{"compound": "L10 TiIr", "method": "r²SCAN", "ω_p [eV]": 6.19, "root-mean-square Fermi velocity [×10⁵ m/s]": 4.78, "ρλ [×10⁻¹⁶ Ω m²]": 6.83, "minimum plasma frequency [eV]": 5.61, "maximum plasma frequency [eV]": 7.22, "electrical resistivity times electron mean free path (ρ·λ) for transport along the best axis [×10⁻¹⁶ Ω m²]": 5.29}
{"compound": "Ag3AuI8", "space_group": "C2/m, #12", "method": "r²SCAN+rVV10", "ω_p [eV]": 2.67, "root-mean-square Fermi velocity [×10⁵ m/s]": 3.95, "ρλ [×10⁻¹⁶ Ω m²]": 29.0, "minimum plasma frequency [eV]": 0.22, "maximum plasma frequency [eV]": 3.78, "electrical resistivity times electron mean free path (ρ·λ) for transport along the best axis [×10⁻¹⁶ Ω m²]": 15.7}